Calculated properties

SrLaAu3 in Cmcm
functional: WC
remark: doubtful: it includes the strain energy of another functional's geometry
E_f: -0.71 eV per atom

BaMgO6Zr2 in #121
functional: SevenNet-0+D3(BJ) (machine-learned potential)
E_f: -3.09 eV per atom

Al2La3Sn2 in #71
functional: HSE06 hybrid DFT
remark: doubtful: it includes the strain energy of another functional's geometry
E_f: -0.79 eV per atom

MoRh5Ga4 in P4/mmm
functional: r2SCAN+rVV10
E_f: -0.61 eV per atom

MnZn5Zr6 in #71
functional: r2SCAN meta-GGA
E_f: -0.26 eV per atom

AuAg8 in I4/mmm
functional: DFT (PBEsol)
E_f: -0.02 eV per atom

AlGa3Mn16Ti4 in #215
functional: DFT (PBEsol)
E_f: -0.23 eV per atom

Mg2CdS2Se in Cmc21
functional: PET-MAD-S 1.6 (machine-learned potential)
E_f: -1.35 eV per atom

BaCaO6SrTa in #8
functional: TPSS
remark: doubtful: it includes the strain energy of another functional's geometry
E_f: -2.83 eV per atom

CoIr3Pt4Si4 in I-42m
functional: SevenNet-l3i5 (machine-learned potential)
E_f: -0.53 eV per atom

BaGe6MgN6O6Pb in #146
functional: MACE-MPA-0 (machine-learned potential)
E_f: -0.93 eV per atom

Zr4S7Se in Cm
functional: rVV10
E_f: -1.65 eV per atom

CPRu2Sc in #63
functional: DFT (PBEsol)
E_f: -0.64 eV per atom

MgZnGa in C2/m
functional: r2SCAN+SOC
remark: doubtful: it includes the strain energy of another functional's geometry
E_f: -0.12 eV per atom

Au3SnSr2Zn4 in #115
functional: HSE06 hybrid DFT
E_f: -0.47 eV per atom

CaHf9Mg2N3 in #164
functional: HSE06 hybrid DFT
remark: doubtful: it includes the strain energy of another functional's geometry
E_f: -0.55 eV per atom

CsFeH4Rb in #119
functional: DFT-LDA
remark: doubtful: it includes the strain energy of another functional's geometry
E_f: -0.01 eV per atom

Cs3O4Tc in #121
functional: HSE06 hybrid DFT
E_f: -1.57 eV per atom

Al3GaInSb5 in #8
functional: HSE06 hybrid DFT
E_f: -0.26 eV per atom

Ni7Pd in #123
functional: PET-OMat-S (machine-learned potential)
E_f: 0.03 eV per atom

CuPt3 in #123
functional: vdW-DF2
remark: doubtful: it includes the strain energy of another functional's geometry
E_f: 0.09 eV per atom

HfMoO4 in #141
functional: DFT (PBEsol)
E_f: -2.58 eV per atom

Cd2Cs2Po2S in #12
functional: DFT (PBEsol)
E_f: -0.72 eV per atom

Mo13W2 in #2
functional: HSE06 hybrid DFT
remark: doubtful: it includes the strain energy of another functional's geometry
E_f: 0.00 eV per atom